Simulation summary

BaPt4Pd8 (space group C2/m), neutral Pt interstitial, 26-atom cell / DFT-PBEsol / DOS within ~0.4 eV of E_F: 1.122 states/eV per atom